Task: estimate the r2SCAN result for Hf₂ScN₂ (Immm, orthorhombic) (in the ScTi₂N₂ lattice).
Answer: electron-phonon coupling constant λ 0.584 and electrons' mean free path at 300 K 4.481 nm

Task: estimate the PBEsol result for Ga₃P₂Sb (Imm2, orthorhombic).
Answer: transverse speed of sound in a polycrystal 3.025 km/s and elastic Debye temperature 353.4 K

Q: What does r2SCAN give for Hg₂Ge₂P₃As (C2, monoclinic) (remark: doubtful: so small a gap may close between the k-points)?
A: The calculated band gap is 0.09 eV.

Task: estimate the r2SCAN result for Ge4Si3C (Pm) (-1.2% biaxial strain in the (100) plane) (remark: without LO-TO splitting).
Answer: highest zone-center phonon 600 cm⁻¹